Simulation summary

crystal & symmetry & system & functional & remark & step dipole moment per period (positive if it lowers the work function) [D] \\
\hline
Co & P6$_{3}$/mmc, No. 194 & step running along [-12-10] that results from misorientation towards (0001) on the (10-11) surface, monolayer-high step on the unreconstructed (10-12) vicinal surface, 5.5 Å wide terraces with closely spaced top two planes, PBEsol minimum-energy edge termination with 7-fold coordinated Co as its least coordinated atom & RPBE on rescaled PBEsol geometries & such dipoles came out smaller than the few measured ones & 0.125 \\